Crystal & Symmetry & Functional & Result \\
\hline
Y2RhPt3Al4 & P-4m2, #115 & r²SCAN & mean Bader basin volume (Y) 15.4 Å³; mean Bader basin volume (Rh) 24.1 Å³; mean Bader basin volume (Pt) 32.8 Å³; mean Bader basin volume (Al) 6.8 Å³ \\
KAuThSe3 & Cmcm & r2SCAN+rVV10 & formation energy -1.46 eV per atom \\
cobalt(III) phosphate & Pca21, #29 & r2SCAN+U & hole mass (along c) 7.6 m_e; hole mass (along b) 19 m_e; hole mass (along a) 32 m_e \\
Ba3AlAs3 & Cmce, #64 & r2SCAN+rVV10 & hole mass (along b) 0.63 m_e; hole mass (along c) 1.0 m_e; hole mass (along a) 3.2 m_e \\